With LDA, we obtain for AlIn3N4 in Cm (ε_biax = -0.75% in the (010) plane) a direction-averaged hole mass mh (harmonic mean) of 0.267 m0, an E(ε) − E(0) of 1.439 meV per atom and a mean biaxial stress (tension positive) of -2.059 GPa.